compound, space group, case, functional, remark, energy of substitution [eV]
fcc Co, -, "substitutional Pt impurity, 1 out of 27", PBE, -, -0.14
GaAl2Sb2As, Cm, "Ge substituting for Al, 1 in 10", TPSS, doubtful: it includes the strain energy of another functional's geometry, 1.04
Sn2SSeTe2, "P3m1, No. 156", "substitutional I on the Te site (site 2 of 2), 1 out of 8", r2SCAN+rVV10, doubtful: it includes the strain energy of another functional's geometry, -0.81
PbGe3, P-4m2, "Sb substituting for Pb, 1 in 8", SevenNet-0 (machine-learned potential), -, -0.42
Li4GeO4, Cmcm, "Sb substituting for Ge, 1 in 4", PBE, doubtful: it includes the strain energy of another functional's geometry, 2.50
Hf2SSe3, "Pm, No. 6", "substitutional Sb on the Se site (site 1 of 3), 1 out of 12", rev-vdW-DF2, -, 2.62
cristobalite-type BPO4, I-4, "Si substituting for P, 1 in 5", SevenNet-0 (machine-learned potential), -, 0.45
ScMg4Na, "F-43m, No. 216", "substitutional Hf on the Sc site, 1 out of 4", PET-OMat-S (machine-learned potential), -, 1.20
Ag3Cu3Sn2, Pmm2, "Pd substituting for Ag (site 2 of 2), under -0.75% of biaxial strain in the (100) plane (on the ordered crystal's own axes), 1 in 12", LDA, doubtful, -1.04
AlGa5As6, "R3, No. 146", "substitutional Si on the As site (site 3 of 4), 1 out of 12", PBE, -, 1.46
Ni2CoSi6, "Immm, No. 71", "substitutional Mn on the Co site, 1 out of 4", MACE-MPA-0 (machine-learned potential), -, 0.89
GaAlSbAs, R3m, "Si substituting for Sb, 1 in 7", r2SCAN, doubtful, 0.81
Ca2NCl, "R-3m, No. 166", "substitutional Si on the N site, 1 out of 7", PBEsol, -, 4.13
SnSiC2, "P3m1, No. 156", "substitutional Al on the Sn site (site 1 of 3), 1 out of 9", PBEsol, -, -1.24
GeSiO4, "C2221, No. 20", "substitutional P on the O site (site 1 of 2), 1 out of 16", WC, doubtful: it includes the strain energy of another functional's geometry, 5.19
MoW3O12, "P4, No. 75", "substitutional Ta on the W site (site 1 of 3), 1 out of 6", PBE, doubtful: it includes the strain energy of another functional's geometry, -0.82
AlGaN2, "P3m1, No. 156", "substitutional Sn on the Ga site (site 2 of 2), 1 out of 8", RPBE, doubtful: it includes the strain energy of another functional's geometry, 3.64
SnCd2GeO6, "R3, No. 146", "substitutional Sb on the Ge site, 1 out of 4", PBE+D3(BJ), doubtful: it includes the strain energy of another functional's geometry, 1.11
epsilon-Sn2Au, -, "substitutional Sb on the Sn site (site 1 of 2), 1 out of 16", r2SCAN+rVV10, doubtful: it includes the strain energy of another functional's geometry, 0.03
CuAl2-type NiTa2, "I4/mcm, No. 140", "substitutional Mn on the Ni site, 1 out of 8", MACE-MPA-0 (machine-learned potential), -, 0.46
Al11La3, "C2/m, No. 12", "substitutional Zn on the Al site (12-fold site), 1 out of 22", PET-OMAD-S (machine-learned potential), -, 0.06
Ge3Si3P4As2, -, "Se substituting for As (next to 2 Ge and 1 Si) in a sheet, 1 in 6", PBE, doubtful: it includes the strain energy of another functional's geometry, 0.65
C15 Al2Ca, -, "substitutional Ga on the Al site, 1 out of 16", RPBE+D3, -, -0.23
CaB6, Pm-3m, "Sr substituting for Ca, 1 in 8", SCAN, doubtful: it includes the strain energy of another functional's geometry, -0.32